Simulation summary

Lu(OH)2Cl (P21/m) | HSE06 | calculated smallest direct gap 6.38 eV | calculated Eg^SOC 6.36 eV
Ca5PoSe4 (I4/m) | HSE06 | calculated smallest direct gap 3.15 eV | calculated Eg^SOC 2.26 eV | calculated minimum vertical band gap in the presence of SOC 2.67 eV
Li2AgHgF8 (P-1) | HSE06 | calculated smallest direct gap 2.25 eV | calculated Eg^SOC 2.17 eV
Ca4SbPO (I4mm, no. 107) | HSE06 | calculated smallest direct gap 2.04 eV | calculated Eg^SOC 1.72 eV | calculated minimum vertical band gap in the presence of SOC 1.88 eV